DFT results

rev-vdW-DF2 predicts that the dissociation of Ir(CH2CHCH2)(CO)3* into Ir(CO)3* and CH2CHCH2* on the Ir(111) surface precovered with CH2CHCH2 at 3.1 nm⁻² (A = 1.61 nm²) (remark: the barrier may be far too high, as the path may not begin at the reactant's lowest pose) has an Ir-C separation at the saddle point for the dissociating bond of 3.08 angstrom, a magnitude of the imaginary frequency at the transition state in the rigid-slab approximation of 41 cm⁻¹, a net atomic Bader charges summed over the adsorbate in the transition state of -0.56 e and a zero-point energy contribution to the forward activation barrier of -0.04 eV.